DFT results

Calculations on the reaction O-H* + Hf(MeCp)2Me(OMe) → O-Hf(MeCp)2(OMe)* + CH4 (Hf(MeCp)2Me(OMe) = methoxo(methyl)bis(methylcyclopentadienyl)hafnium) at a full inhibitor layer of ethanol (bound by EtOH + OH* → C2H5O* + H2O; 5.9 per nm²), less one molecule per cell, on a-HfO<sub>2</sub> (6.7 OH/nm²) (1.19 nm² cell) with r2SCAN+rVV10 (remark: a spectator ligand has slipped on or left its metal; one patch of a glass that a learned potential made) yield a Bader charge of the reacting O atom at the transition state of -1.36 e, a Bader charge of the reacting H atom at the transition state of 0.51 e, a Bader charge of the reacting Hf atom at the transition state of 2.38 e and a Bader charge of the reacting C atom at the transition state of -0.58 e.
Calculations on the reaction C11H19O2* + H2 → Hthd + H* at a full inhibitor layer of 2,2,6,6-tetramethyl-3,5-heptanedione (enol) (bound by Hthd → C11H19O2* + ½ H2; 1.9 per nm²) on clean Ru(0001) surface (1.57 nm² cell) with optB88-vdW//r2SCAN+rVV10 (remark: r2SCAN+rVV10 missed its lab check on layers' densities and losses) yield a reaction energy with the products still adsorbed, referenced to the separated reactants of -0.55 eV, a ΔE<sub>rxn</sub> (separated reactants → separated products) of 0.84 eV, a reaction energy from the separated reactants to the separated products, with the surface annealed of 0.65 eV and a desorption energy of the gaseous by-product of 1.39 eV.